Calculations on the reaction Ru(tmm)(CO)3* → Ru(tmm)(CO)2* + CO* on Ru(10-15) precovered with 11.8 H per nm² (1.69 nm² cell, tmm: trimethylenemethane) with harmonic transition-state theory on r2SCAN+rVV10//rev-vdW-DF2 (remark: the same calculation in rev-vdW-DF2 missed its lab check on clean surfaces' barriers; may be too fast, as any rise to the separated fragments isn't counted) yield a log10(s_r) at 300 °C, with s_r the reactive sticking coefficient without blocking by the layer of 0.0.

With harmonic transition-state theory on rev-vdW-DF2, we obtain for the reaction CHCHCCHO* + O* → CHCHCCO* + OH* on Ir(100) (remark: this method missed its lab check on barriers) a log10 k_fwd (s⁻¹ per site, unit coverages) at 200 °C of -0.1, a log10 k_fwd (s⁻¹ per site, unit coverages) at 300 °C of 2.4, a log10 k_fwd (s⁻¹ per site, unit coverages) at 400 °C of 4.2 and a base-10 logarithm of the per-site reverse rate constant in s⁻¹ at 300 °C and unit coverages of 1.8.

Calculations on an O atom (bonded to 2 In and 1 Ga; 3.30 Å from the defect) at an O vacancy with one H 3.2 Å away (charge -1; as H on metal; the missing O was bonded to 1 In and 2 Ga; the metals nearest to the vacant site are In at 1.7 Å, Ga at 1.7 Å, Ga at 2.2 Å, Ga at 2.6 Å and Ga at 3.5 Å) in indium gallium oxide (amorphous, 1 In per 1 Ga) with DFT-r2SCAN (remark: not checked against measurements; a learned potential made the glass; metals trap two of the electrons, and in HSE06 such forms are almost never as stable as charge +1; includes a lasting rearrangement of the glass; without the cell's charged background, about 0.2 eV higher per unit of positive charge; with the core hole its sign may differ) yield an initial-state O 1s core-level shift (CLS) from the mean O binding energy in the defect-free film of -0.40 eV and a defect-induced initial-state shift in the O 1s binding energy of the same atom of 0.01 eV.

Calculations on WS2, 6 layers, AbA CaC AbA BcB AbA BcB stacking (site order: bottom to top, uppercase = anion) with r2SCAN+rVV10 yield a unit-cell parameter frozen at the single-layer value of 3.173 Å, a change in electrostatic potential from the bottom vacuum to the top vacuum of -55.2 mV and an out-of-plane 2D polarisation (positive upwards) of -0.489 pC/m.

With LAK on r2SCAN geometries, we obtain for a Zn atom (neighbours O at 1.91, 1.91 and 2.01 Å; H at 1.70 Å; nearest metal In at 2.97 Å; 1.7 Å from the defect) at interstitial H (charge -1; as H on metal; nearest metals Zn at 1.7 Å, In at 1.9 Å, In at 2.2 Å, In at 2.8 Å and In at 3.2 Å) in a-InGaZnO (In:Ga:Zn = 3:1:2) (remark: such values missed their lab check; a learned potential made the glass; usually not the lowest form at this charge) a zinc-67 quadrupolar coupling C_Q of 24.5 MHz and an electric field gradient asymmetry parameter of 0.63.

Calculations on a Si atom (in Cl5H5HfN3Si2; bonded to 2 N, 2 Cl and Si) of the adsorbed product of the step Hf-N-H* + Si2Cl6 → Hf-N-Si(SiCl3)Cl2* + HCl (earlier: HfCl4 binds at N-H and loses Cl as HCl, then NH3 replaces the grafted group's Cl with NH2, releasing HCl (three times); SiCl3 = trichlorosilyl) on β-Si3N4(0001) with 6.0 NH2 and 6.0 NH per nm² (coverage 0.67 per nm²) with r2SCAN+rVV10 (remark: the product may have lower forms) yield a min. Si-N bond distance of 1.70 Å, a maximum Si–N bond length of 1.91 Å, a min. Si-Cl bond distance of 2.09 Å, a maximum Si–Cl bond length of 2.35 Å, a Si-Si bond distance of 2.37 Å and a z coordinate relative to the highest non-hydrogen atom of the slab without adsorbate of 3.2 Å.

Calculations on H2* splitting into 2 H* on Rh(111) precovered with 2.5 Me-amd per nm² (1.57 nm² cell, Me-amd: N,N'-dimethylacetamidinate) with harmonic transition-state theory on r2SCAN+rVV10//rev-vdW-DF2 (remark: the same calculation in rev-vdW-DF2 missed its lab check on clean surfaces' barriers; the slab's lower magnetic state isn't used) yield a base-10 logarithm of the per-site reverse rate constant in s⁻¹ at 300 °C and unit coverages of 7.1 and a log10(s_r) at 300 °C, with s_r the reactive sticking coefficient without blocking by the layer of 0.0.

Calculations on Re incorporated on the Pb sublattice in tetragonal perovskite lead titanate with DD-RSH-CAM (remark: this charge state isn't settled) yield a shortest Re–O separation, defect charge +4 of 1.64 Å, an off-center distance of the Re dopant, charge state +4 of 0.82 Å, a shortest Re–O separation, defect charge +2 of 1.93 Å, an off-center distance of the Re dopant, charge state +2 of 0.63 Å, a shortest Re–O separation, defect charge 0 of 2.02 Å and an off-center distance of the Re dopant, charge state 0 of 1.46 Å.

With LAK ΔSCF on r2SCAN geometries, we obtain for an O atom (neighbours Ga at 1.81 Å (which has 4 O), Zn at 1.88 Å (4 O), In at 2.15 Å (5 O); 3.6 Å from the defect) at an O vacancy (charge 0; the missing O was bonded to 2 In and 1 Ga; nearest metals In at 1.7 Å, Ga at 1.8 Å, In at 2.6 Å, Zn at 3.7 Å and Ga at 3.8 Å) in a-InGaZnO (In:Ga:Zn = 10:1:1) (remark: not checked against measurements; a learned potential made the glass) an O 1s binding energy relative to the average for oxygen in the defect-free film of 0.33 eV.

Calculations on the aqueous cleavage of the Si-N bond of Si(OH)3-NHSiH3 (a cluster model of silicon nitride) by water (6 further explicit waters, in pure water, associative path) with LC-ωPBE-D3(BJ)/SMD//B3LYP-D4 (remark: this method missed its lab check; ωB97M-V's Si-N barriers are far below those from measured etch rates) yield a maximum Gibbs energy rise from the reactants or any minimum to a later transition state at 25 °C of 70.9 kJ/mol and a log10 of the per-bond transition state theory rate in s⁻¹ at 25 °C in pure H2O of 0.4.

Calculations on an In atom (with a share of the trapped electrons; neighbours O at 2.14, 2.19, 2.30, 2.31 and 2.33 Å; nearest metal Ga at 2.73 Å; 1.95 Å from the defect) at an O vacancy holding one H (charge -1; as H on metal; the missing O was bonded to 2 In and 1 Ga; nearest metals Ga at 1.6 Å, In at 1.9 Å, In at 2.4 Å, In at 3.1 Å and Ga at 3.1 Å) in indium gallium oxide (amorphous, 2 In per 1 Ga) with LAK ΔSCF on r2SCAN geometries (remark: not checked against measurements; a learned potential made the glass; metals trap two of the electrons, and in HSE06 such forms are almost never as stable as charge +1; without the cell's charged background, about 0.2 eV higher per unit of positive charge) yield an In 3d binding energy relative to the average for indium in the defect-free film of -0.36 eV.

Calculations on the gas-phase dissociation BMe2(CH2Ph) → BMe2 + CH2Ph with r2SCAN-D4//ωB97X-D3(BJ) (remark: not checked against measurements) yield a bond dissociation energy at 0 K of 3.52 eV.

Calculations on a pair made of Li incorporated on the Al sublattice and S incorporated on the N sublattice in 2H-aluminum nitride (charge 0, spin 1/2, about Cs symmetry, nucleus: Li with 3 N at 1.88 to 2.21 Å and 1 S at 2.17 Å, part of the defect, 2.21 Å from the atom with the most spin) with DFT-HSE06 yield a ⁷Li isotropic hyperfine coupling constant of -2.85 MHz, an axial component b of the ⁷Li hyperfine tensor (A∥ = A_iso + 2b) of 3.35 MHz, a nuclear quadrupole coupling constant of lithium-7 of 0.44 MHz, an asymmetry parameter η of 0.51, a net spin within the atom's Voronoi cell of 0.030 electrons and a p-projected spin magnetization within the atom's PAW sphere of 0.003 electrons.

Calculations on H2O on Si-terminated PtSi(011) (cell axes b < a < c) pre-covered with 15.8 Si/nm² (lateral cell area: 1.58 nm²) with optB88-vdW//rev-vdW-DF2 (remark: the same calculation in rev-vdW-DF2 missed its lab check on clean surfaces; the surface itself rearranges; the search may have missed a lower arrangement of the layer) yield an adsorption energy ΔE_ads (exothermic negative) of -0.31 eV and an adsorption energy relative to that on the clean surface (positive = destabilized) of 0.19 eV.

With r2SCAN+rVV10, we obtain for the reaction SiH2Cl2 → SiH2Cl* + Cl* (dissociative adsorption) on clean Pt(111) (lateral cell area of 1.07 nm²) (remark: not checked against measurements; its electronic state is in doubt) an E(product) − E(separated reactants) of -1.57 eV.

With DD-r2SCAN, we obtain for a missing Sn atom in rutile tin dioxide (overall spin moment 1 μB when the defect charge is -1, 2 μB when it is -2, metastable arrangement when it is -1) (remark: may be a broken-symmetry spin state; one charge is never the lowest (negative U)) a (1−/2−) double acceptor level above the valence band of 2.34 eV and a (1−/2−) double acceptor level below the conduction band of 1.65 eV.

With DFT-r2SCAN, we obtain for monoclinic (P21/c) Hf0.5Zr0.5O2 with Na on 6.25% of the cation sites and compensating vacancies on 4.69% of the O sites (stress-free, one quasi-random Hf15Zr15Na2O61 cell) (remark: not checked against measurements) a shortest axis of the pseudocubic unit cell of 5.145 Å, a middle pseudocubic lattice parameter of 5.198 Å and a pseudocubic long-axis length of 5.325 Å.

With r2SCAN with semicore states, we obtain for a Zn atom (bonded to 4 O at 1.88 to 2.22 Å) in gallium zinc oxide (amorphous, 2 Ga per 1 Zn) (quenched sample no. 7, free of defects) (remark: such values missed their lab check; a learned potential made the glass) a zinc-67 quadrupolar coupling C_Q of -31.6 MHz.

Calculations on interstitial Si in TaB2 (space group P6/mmm) with RPBE on r2SCAN geometries (remark: not checked against measurements; it pushes an atom of B off its site) yield an E_sol(Si) vs. bulk Si of 7.58 eV.

Calculations on one HF molecule on free-standing graphene with an N_4V_2 defect (a divacancy whose 4 rim atoms are N) with HSE06-D3(BJ) on r2SCAN+rVV10 geometries (remark: r2SCAN+rVV10 missed its lab check on the few such cases measured) yield a physisorption binding energy E_b (negative for a bound state) of -0.590 eV.

Calculations on adsorbed Si3H8 → adsorbed SiH3SiH2SiH2 + adsorbed H on Ni/Si-terminated NiSi(111) bearing 1.9 Me-amd ligands per nm² (1.54 nm² cell, Me-amd: N,N'-dimethylacetamidinate) with harmonic transition-state theory on r2SCAN+rVV10//rev-vdW-DF2 (remark: the same calculation in rev-vdW-DF2 missed its lab check on clean surfaces' barriers; the layer rearranges into a higher form than its reference, and a lower one may exist; an adsorbed state may be short-lived; it may split as it lands; the search may have missed a lower arrangement of the layer; the saddle is mainly another motion than the bond's breaking; may be too fast, as any rise to the separated fragments isn't counted; a reactant or product has no intact minimum) yield a base-10 logarithm of the forward reaction rate constant in s⁻¹ at 200 °C of 9.0, a base-10 logarithm of the forward reaction rate constant in s⁻¹ at 300 °C of 9.5 and a base-10 logarithm of the forward reaction rate constant in s⁻¹ at 400 °C of 9.8.

Calculations on N2H4 adsorbed on Mo(321) already carrying 5.4 I adatoms per square nanometre (lateral cell area: 1.11 nm²) with rev-vdW-DF2 yield a d_min(N–Mo), adsorbate N to surface Mo of 2.23 Å, a N–H bond distance in the adsorbate of 1.03 Å and a d(N–N) in the adsorbate of 1.46 Å.

Calculations on gaseous AuCl(C2H4) (name: chloro(ethylene)gold) with G0W0@ωB97X-D3(BJ)//ωB97X-D3(BJ) (remark: not checked against measurements) yield an E_B of occupied level 7 (numbered from the HOMO, degenerate levels grouped) of 12.4 eV, an E_B of occupied level 8 (numbered from the HOMO, degenerate levels grouped) of 12.7 eV, an E_B of occupied level 9 (numbered from the HOMO, degenerate levels grouped) of 14.1 eV, an E_B of occupied level 10 (numbered from the HOMO, degenerate levels grouped) of 14.6 eV, an E_B of occupied level 11 (numbered from the HOMO, degenerate levels grouped) of 16.5 eV and an E_B of occupied level 12 (numbered from the HOMO, degenerate levels grouped) of 17.8 eV.

With LAK on r2SCAN geometries, we obtain for an In atom (bonded to 6 O; 3.91 Å from the defect) at an O vacancy (charge +2; the missing O was bonded to 1 In and 2 Ga; nearest metals Ga at 2.1 Å, Ga at 2.2 Å, In at 2.8 Å, In at 3.4 Å and In at 3.5 Å) in a-InGaZnO (In:Ga:Zn = 3:1:1) (remark: such values missed their lab check, which had only other elements; a learned potential made the glass) a quadrupole coupling constant C_Q of ¹¹⁵In of -186 MHz.